Simulation summary

- Ge, B on a lattice site paired with As on a lattice site (B_Ge–As_Ge), C_3v configuration in the 0 charge state, lattice constants fixed at measured values: PBEsol mean distance from B to 3 Ge neighbours (for the defect's B, 64-site cell, one k-point) 2.148 Å